According to DFT-r2SCAN, aluminum-site zinc (Zn_Al) in alpha-aluminum oxide (R-3c) (charge state -1) has an off-centre shift of zinc relative to the lattice site of 0.17 angstrom.